Computed values

| formula | symmetry | method | computed bandgap [eV] |
|---|---|---|---|
| Na<sub>6</sub>WP<sub>4</sub> | P6<sub>3</sub>mc, #186 | HSE06 hybrid DFT | 1.88 |